First-principles data

formula, system, method, remark, Em into a neighbouring V_Zr [eV]
Pd on Zr's site in amorphous Zr41Si11N48, mean over sites, PBEsol on r²SCAN geometries, not checked against measurements; a learned potential made the glass; other atoms move most in some hops; some hops don't start from their lowest state; sites were chosen for an easy hop of the host's atom, 0.62